Formula	Space group	Case	Theory	Result
Ta5WC6	Cmmm	-	PBE	length of lattice vector a 4.456 Å; b lattice parameter 13.39 Å; unit cell dimension c 4.457 Å; volumetric mass density 14.49 g/cm³; mean nearest-neighbour (NN) spacing 2.223 Å; d_min(W–first shell) 2.228 Å
CoCu2Pt2	R3m	+3% uniaxial deformation along [11-20]	PBEsol	atomic volume 13.1 Å3/atom
Al2In2NSb3	R3m	-	r2SCAN	atomic volume 27.1 Å3/atom
B2LiNaO4	I-4	-3.6% uniaxial deformation along [110]	SCAN	average electron effective mass 0.65 mₑ
Co3InPbS2	R-3m	-	PET-OMat-S (machine-learned potential)	atomic volume 16.5 Å3/atom
LaO2TeTi	P4/mmm	-	LDA	density of electronic states g(E) within roughly 0.2 eV on either side of the Fermi level 0.436 states/eV per atom
ytterbium telluride	Fm-3m	lattice parameters set to EuTe values	PBEsol	mean nearest-neighbour (NN) spacing 3.186 Å; mean Yb-site bond distance (CN = 6) 3.186 Å
Au	Fm-3m	-1.5% biaxial strain in the (001) plane	EAM (force field)	strain energy E_s 1.818 meV atom⁻¹; avg. in-plane stress (+ = tension) -1.204 GPa